{"compound": "hafnium(IV) silicate", "space_group": "I4₁/amd, #141", "system": "+1% biaxial strain in the (100) plane", "method": "r2SCAN", "unit cell dimension c [angstrom]": 6.031, "D_calc [g cm⁻³]": 6.844, "average nearest-neighbor distance [angstrom]": 1.710, "minimum first-shell distance around Si [angstrom]": 1.629, "longest Si–neighbour distance in the first coordination sphere [angstrom]": 1.630, "ε⊥ (normal to the (100) plane) [%]": -0.499, "expt.": "unstrained HfSiO4 (hafnon, zircon type, I41/amd): a = 6.58, c = 5.98 Å (X-ray diffraction), density 6.976 g/cm³ (from X-ray cell)"}
{"compound": "CaB₂SiS₆", "space_group": "P1, #1", "method": "r2SCAN", "low-frequency dielectric constant": 13.0}